Computed values

Calculations on Au3Ge2Si3P6 (space group I-43m) (temperature: 900, bands: hse06, carriers: holes, doping: 19) with AMSET without the carriers' screening of phonons (r2SCAN's bands fitted to HSE06's, with spin-orbit coupling) yield a polar optical phonon (POP) fraction of intrinsic hole scattering at 900 K of 67 %, a polar optical phonon scattering rate of holes in the pure crystal at 900 K of 32.4 per ps, a p-type conductivity at p = 10¹⁹ cm⁻³ and 900 K (AMSET) of 99 S/cm and a p-type Seebeck coefficient S (10¹⁹ cm⁻³, 900 K, AMSET) of 322 μV/K.
Calculations on Al2 Ge1 S1 (space group I-42d, tetragonal) with AMSET without the carriers' screening of phonons (r2SCAN's bands fitted to HSE06's, with spin-orbit coupling) yield a polar optical phonon (POP) fraction of intrinsic hole scattering at 900 K of 89 %, a ratio of the maximum p-type power factor along the best axis to the worst-axis power factor at the same carrier concentration (AMSET, 900 K) of 1.2, an AMSET best-axis power factor S²σ at optimal hole doping at 900 K of 43.7 μW/(cm K²), a p-type conductivity at p = 10¹⁹ cm⁻³ and 900 K (AMSET) of 9 S/cm and a μh (p = 10¹⁹ cm⁻³, 900 K, AMSET) of 6 cm²/(V s).